First-principles data

unsupported (101) nanosheet comprising 6 cationic layers of t-Hf₀.₅Zr₀.₅O₂ (P42/nmc), indexed on a 3.6 × 3.6 × 5.2 Å cell, Hf and Zr in alternate planes, with 2 H2O taken up on each face, doped with 1 Sr for Hf and 1 O vacancy per 45 Å² cell, dopants in the middle layers by r2SCAN+rVV10 (remark: not checked against measurements) -> ΔE_sol (host + rock-salt SrO → doped host + monoclinic HfO₂) 0.066 eV per Sr